low-density a-InGaZnO$_4$ model with ρ = 5.24 g·cm⁻³, O atom (neighbours Ga at 1.81 Å (which has 2 O), Zn at 1.95 Å (4 O), Zn at 1.96 Å (4 O); 2.84 Å from the defect) at an O vacancy holding one H (charge -1; as H on metal; the missing O was bonded to 2 Ga and 1 Zn; nearest metals Ga at 1.7 Å, Ga at 1.8 Å, Zn at 3.1 Å, Zn at 3.3 Å and In at 3.4 Å) by LAK ΔSCF on r2SCAN geometries (remark: not checked against measurements; a learned potential made the glass; metals trap two of the electrons, and in HSE06 such forms are almost never as stable as charge +1; without the cell's charged background, about 0.2 eV higher per unit of positive charge) => O 1s BE shift vs. mean O BE of the defect-free film -0.39 eV
vacant Si site in freestanding monolayer WSi$_2$N$_4$ by HSE06 (remark: the spin is unsure; a carrier spreads over the cell; such sites, shapes and spins missed their lab check) => total magnetic moment (spin only) in charge state 0 2 μ_B
rupture of the silicon–oxygen bond of the low-k organosilicate model compound Si(CH$_3$)$_2$(OH)-OSiH$_3$ by HF in an aqueous medium, with 3 extra explicit water molecules and 1 M etchant, via an associative route by PBE0-D3(BJ)/SMD//B3LYP-D4 (remark: this method missed its lab check; the change with temperature is unreliable) => log10 of the Eyring rate constant per bond (s⁻¹) at 80 °C and 1 M etchant -1.1
adsorbed MoCl$_4$ on Mo(110) with preadsorbed Cl at 8.0 atoms/nm², in-plane cell area 1.12 nm² by optB88-vdW//rev-vdW-DF2 (remark: the same calculation in rev-vdW-DF2 missed its lab check on clean surfaces; the layer rearranges into a higher form than its reference, and a lower one may exist; an adsorbed state may be short-lived) => adsorption energy, with more negative values meaning stronger binding -0.49 eV
PH$_2$_ad → PH_ad + H_ad on δ-Ni$_2$Si (100) (Ni-terminated, axes b < a < c) by harmonic transition-state theory on r2SCAN+rVV10//rev-vdW-DF2 (remark: the same calculation in rev-vdW-DF2 missed its lab check on barriers) => log10 k$_{fwd}$ (s⁻¹) at 200 °C 9.9, log10 k$_{fwd}$ (s⁻¹) at 300 °C 10.5, log10 k$_{fwd}$ (s⁻¹) at 400 °C 10.9, log10 of the backward rate constant in site⁻¹ s⁻¹ at 300 °C and unit coverages 11.1
[Cu(H$_2$O)$_6$]³⁺ in aqueous solution, triplet state, octahedral geometry by B3LYP-D4/C-PCM with no outer waters => max. harmonic vib. freq. 3742 cm-1
amorphous HfO$_2$ film surface carrying 6.7 fluorine atoms per nm², reaction Hf* + 4 F* + 3 CH4(g) → Hf vacancy + HfF(CH3)3(g) + 3 HF(g) at a top Hf atom (originally bonded to 5 F and 1 O), surface area of 1.19 nm² per cell by RPBE//r2SCAN+rVV10 (remark: r2SCAN+rVV10 missed its lab check on which materials etch; one patch of a glass that a learned potential made; the surface is metastable, as it has a lower form) => energy of the overall reaction per atom removed 8.53 eV
aqueous cleavage of the Si-Si bond of Si(OH)3-SiH2BH3⁻ (a cluster model of boron-doped silicon) by F⁻, with 3 extra explicit water molecules and 1 M etchant, via an associative route by ωB97M-V/SMD//B3LYP-D4 (remark: this method missed its lab check; continuum solvation is poor at so high a charge) => ΔG‡ component at 25 °C from the electronic energy in vacuum 210.1 kJ/mol, continuum solvation contribution to the Gibbs energy of activation at 25 °C -170.6 kJ/mol, zero-point component ΔE$_{ZPE}$ of the Gibbs activation energy at 25 °C 12.6 kJ/mol, thermal enthalpy correction to ΔG‡ (excluding ZPE) at 25 °C -5.9 kJ/mol, activation entropy term −TΔS‡ at 25 °C 68.0 kJ/mol
amorphous SiO$_2$ with a surface Si-CH$_3$ density of 4.1 nm⁻², C atom (in C5H8O2; bonded to H and 2 C, and to C of the surface) of reacted acetylacetone (enol) (turned into C6H11O2 (with CH3 from the slab, on Si)), adsorbed at an areal density of 0.69/nm² by PBEsol ΔSCF on r2SCAN+rVV10 geometries (remark: its lab check passed, but had no case like this; one small patch, and a learned potential made the glass; other products may be lower) => carbon 1s ionisation energy referred to the adsorbate-free surface's vacuum level after calibration against a single measured line 289.63 eV
bare β-Si3N4(0001), reaction Si2Cl6 → SiCl3* + SiCl3* (dissociative adsorption; SiCl3 = trichlorosilyl), in-plane supercell area of 1.50 nm² by rev-vdW-DF2//r2SCAN+rVV10 (remark: r2SCAN+rVV10 missed its lab check on barriers) => ΔE‡ relative to the adsorbed reactants 1.60 eV, E$_{TS}$ relative to the separated reactants -1.78 eV
wurtzite-structure AlN containing 12.5 at.% lithium and 12.5 at.% vanadium relative to total cations, unstressed, disorder represented by a single Al$_{36}$Li$_6$V$_6$N$_{48}$ quasirandom cell by r2SCAN+rVV10 => effective number of nearest neighbors of N 3.8, mean bond length around N 1.885 Å
non-crystalline Al$_2$O$_3$ with 7.2 surface OH groups per square nanometer, reaction Ru(C6H6)(chd) → Ru(C6H6)* + chd (with further changes of bonds; Ru(C6H6)(chd) = (benzene)(1,3-cyclohexadiene)ruthenium), A = 1.11 nm² per cell by r2SCAN+rVV10 (remark: this method missed its lab check on barriers; a lower path may exist; crowded by its periodic images; includes a surface proton's move; one patch of a glass that a learned potential made; other bonds change too; the slab has a lower form) => energy barrier with respect to the adsorbed state 2.09 eV
tetragonal OsLaSi$_3$ in I4mm, No. 107, relaxed using the r2SCAN functional by PBEsol + Boltzmann transport with a constant relaxation time (remark: the same calculation in r2SCAN missed its lab check on Hall coefficients for a constant mean free path) => ordinary Hall effect (OHE) coefficient in a weak a-axis magnetic field at 295 K (negative for electrons) 2.50 ×10⁻¹⁰ m³/C, low-field ordinary Hall coefficient R$_H$ at 295 K for B ∥ c 2.91 ×10⁻¹⁰ m³/C, low-field ordinary Hall constant at 295 K, averaged over field directions (positive if hole-like) 2.63 ×10⁻¹⁰ m³/C
Na_Sn point defect in suspended monolayer 1T-SnS$_2$ by HSE06 (remark: a further charge may be stable) => highest thermodynamically stable charge state 0.00 e, lower limit of the stable charge-state range -1 e
H-covered Si(001)-2×1 with unrebonded SB steps, reaction Ge2H6(g) + H* → GeH3* + GeH4(g) (exchange with a surface group; the molecule's Ge atom gives one of its own H atoms to the leaving group, and takes the surface's) at a surface Si atom at a step's edge, 4.73 nm² cell by transition-state theory on rev-vdW-DF2//r2SCAN+rVV10 (remark: not checked against measurements) => base-10 logarithm of the rate constant (s⁻¹) at 800 °C, with the adsorbed state as the initial state 7.1
ζ-Nb$_2$O$_5$, Cl interstitial defect by DD-RSH-CAM (remark: a lower state may be missing; a further charge may be stable; this method missed its lab check) => maximum stable charge state, q$_{max}$ 5 e, lower limit of the stable charge states -1 e
bare copper(111), HfCl4 adsorbed on a full inhibitor layer of hexafluoroacetylacetone (enol) (bound by Hhfac → C5HO2F6* + ½ H2; 2.7 per nm²), A = 1.48 nm² per cell by transition-state theory on optB88-vdW//r2SCAN+rVV10 (remark: not checked against measurements; with estimated vibrations) => log10 of the rate coefficient for molecular desorption in s⁻¹ at 150 °C 11.7, log10 of the rate coefficient for molecular desorption in s⁻¹ at 250 °C 12.6
amorphous In-Ga-Zn oxide (In:Ga:Zn = 5:1:6), O atom (neighbours Zn at 1.97 Å (which has 5 O), Zn at 1.98 Å (3 O), In at 2.06 Å (5 O), Zn at 2.43 Å (4 O); 2.81 Å from the defect) at interstitial H (charge -1; as H on metal; nearest metals Zn at 1.6 Å, Zn at 1.7 Å, In at 2.7 Å, In at 3.4 Å and Ga at 3.6 Å) by LAK on r2SCAN geometries (remark: such values missed their lab check; a learned potential made the glass; usually not the lowest form at this charge; includes a lasting rearrangement of the glass) => ¹⁷O quadrupolar coupling constant C_Q 3.97 MHz, quadrupolar asymmetry 0.70
gas-phase dissociation SiMe3Br → SiMe3 + Br by ωB97M-V//ωB97X-D3(BJ) (remark: not checked against measurements) => bond dissociation energy (BDE) at 0 K 4.35 eV
pristine TiN (100) facet, Cl atom (bonded to Ti of the surface) of reacted SiCl4 (split into Cl3Si (on Ti) and Cl (on Ti)), adsorbed at an areal density of 0.86/nm² by PBEsol ΔSCF on r2SCAN+rVV10 geometries (remark: its lab check passed, but had no case like this; other products may be lower) => Cl 2p3/2 core-level binding energy (CLBE, Fermi-level reference, aligned to one measured peak) 197.93 eV
Si2N2O in Cmc21, P on Si's site, charge -2, spin 1/2, about C1 symmetry, nucleus: Si with 1 O at 1.62 Å and 3 N at 1.72 to 1.74 Å, 2.74 Å from the atom with the most spin by PBEsol on HSE06 geometries (remark: this charge is never the stable one; the isotropic part lacks core polarization) => ²⁹Si isotropic hyperfine coupling constant -13.3 MHz, anisotropic ²⁹Si hyperfine constant b (A∥ = a + 2b) -0.91 MHz
unsupported (100) nanosheet comprising 6 cationic layers of orthorhombic Pca21-Hf$_{0.5}$Zr$_{0.5}$O$_2$, polar axis c, Hf and Zr in alternate planes, with 1 × (3 O replaced by 2 N) on each face per 26 Å² cell by r2SCAN+rVV10 (remark: not checked against measurements) => average net cation charge from Bader analysis in cation layer 1, counted from the face with positive bound charge 2.46 e, average net cation charge from Bader analysis in cation layer 2, counted from the face with positive bound charge 2.53 e, average net cation charge from Bader analysis in cation layer 3, counted from the face with positive bound charge 2.67 e, average net cation charge from Bader analysis in cation layer 4, counted from the face with positive bound charge 2.67 e, average net cation charge from Bader analysis in cation layer 5, counted from the face with positive bound charge 2.57 e, average net cation charge from Bader analysis in cation layer 6, counted from the face with positive bound charge 2.46 e
Si$_{0.5}$Ge$_{0.5}$(100) (2×1) reconstruction with one Cl on each atom of the dimers, etch step (*Si)2GeCl2 + HCl(g) → (*Si)GeCl3 + *SiH (HCl breaking the Ge-Si back bond; once the site has reacted with 1 Cl2), Ge site, starting bonds (Å): Cl 2.14, Cl 2.24, Si 2.37, Si 2.46, cell 1.22 nm² by transition-state theory on HSE06-D3(BJ)//r2SCAN+rVV10 with a ωB97M-V cluster correction (remark: r2SCAN+rVV10 missed its lab check on barriers; includes the strain of a crowded layer; one random arrangement of the alloy) => log10 of the gas-surface reaction rate per open site in s⁻¹ at 1 Torr and 25 °C, gas phase as the initial state -21.6, log10 of the gas-surface reaction rate per open site in s⁻¹ at 1 Torr and 250 °C, gas phase as the initial state -10.8, log10 of the gas-surface reaction rate per open site in s⁻¹ at 1 Torr and 600 °C, gas phase as the initial state -5.0, base-10 logarithm of the forward rate constant in s⁻¹ at 25 °C, with the adsorbed state as the initial state -15.4, base-10 logarithm of the forward rate constant in s⁻¹ at 250 °C, with the adsorbed state as the initial state -3.7
gas-phase ion-pair formation e⁻ + SnEt3Cl → SnEt3⁺ + Cl⁻ + e⁻ by PBE0-D3(BJ)//ωB97X-D3(BJ) (remark: not checked against measurements) => thermochemical onset at 0 K 6.81 eV
gas-phase reaction SnF3Cl → SnF2Cl + F by a collision-limit estimate on CCSD(T)//PBE0-D3(BJ) (remark: not checked against measurements) => common logarithm of an upper bound on the high-pressure-limit rate constant in s⁻¹ at 200 °C -32.2, common logarithm of an upper bound on the high-pressure-limit rate constant in s⁻¹ at 300 °C -23.5, common logarithm of an upper bound on the high-pressure-limit rate constant in s⁻¹ at 400 °C -17.4
bare tungsten(110), (cyclopentadienyl)tris(dimethylamido)hafnium adsorbed on a full inhibitor layer of trimethoxy(phenyl)silane (bound by SiPh(OMe)3 → SiC9H13O3* + ½ H2; 1.3 per nm²), less one molecule per cell,, A = 1.48 nm², P = 10 Pa by transition-state theory on optB88-vdW//r2SCAN+rVV10 (remark: not checked against measurements; with estimated vibrations) => log10 θ$_{eq}$ of the intact molecule at 250 °C, neglecting reactions -4.0
Cu$_2$O(100) with 5.6 bridging OH/nm² (model of native copper oxide), HfCl4 adsorbed on a full inhibitor layer of aniline (bound by aniline + OH* → C6H6N* + H2O; 4.2 per nm²), less one molecule per cell,, A = 1.43 nm², P = 10 Pa by transition-state theory on optB88-vdW//r2SCAN+rVV10 (remark: not checked against measurements; with estimated vibrations) => log10 θ$_{eq}$ of the intact molecule at 250 °C, neglecting reactions -1.2
gaseous SnCl⁻, triplet, anion of: tin monochloride by PBE0-D3(BJ)//ωB97X-D3(BJ) (remark: the singlet is spin-contaminated, so the true gap is probably about twice this) => E$_{el}$(S = 0) − E$_{el}$(S = 1) 0.23 eV
Si–Si bond cleavage by water in the presence of aqueous ethylenediamine in the Si model cluster SiH$_2$(SiH$_3$)-SiH$_3$, with 3 extra explicit water molecules and 1 M etchant, via an associative route by r2SCAN-D4/SMD//B3LYP-D4 (remark: this method missed its lab check; the change with temperature is unreliable) => log10 of the Eyring rate constant per bond (s⁻¹) at 80 °C and 1 M etchant 0.4
vapor-phase ligand metathesis of WCl$_5$ with SiH(CH$_3$)$_3$ giving WHCl$_4$ and SiCl(CH$_3$)$_3$ by transition-state theory with Eckart tunneling on ωB97M-V//ωB97X-D3(BJ) (remark: not checked against measurements; strong spin-orbit coupling is left out) => log10 of the bimolecular rate constant in cm³/(molecule·s) at 100 °C (high-pressure limit) -18.1, log10 of the bimolecular rate constant in cm³/(molecule·s) at 200 °C (high-pressure limit) -17.4, log10 of the bimolecular rate constant in cm³/(molecule·s) at 300 °C (high-pressure limit) -16.9, log10 of the bimolecular rate constant in cm³/(molecule·s) at 400 °C (high-pressure limit) -16.6
cyclo[C(CH(CH$_2$)(CH$_3$))CHCC(CH$_3$)(O)CHCH](ads) → cyclo[C(CH(CH$_2$)$_2$)CHCC(CH$_3$)(O)CHCH](ads) + H(ads) on Ru(10$\bar{1}$5) by RPBE//rev-vdW-DF2 (remark: not checked against measurements) => reaction energy with each species adsorbed separately 0.38 eV
tetragonal PbTiO$_3$(001) film (space group P4mm) between two short-circuited RuO$_2$-terminated SrRuO$_3$(001) electrodes, single-domain PbO-terminated slab, 21 cation layers thick, cubic perovskite SrRuO$_3$ constrained to the slab's in-plane lattice, abrupt contacts by LDA on r2SCAN+rVV10 geometries (remark: not checked against measurements; carriers spilled into the film in r2SCAN+rVV10, so barriers and fields reflect a pinned band edge, not the interface) => out-of-plane internal field E$_{int}$ in the film (positive if parallel to the polarization) -2.9 MV/cm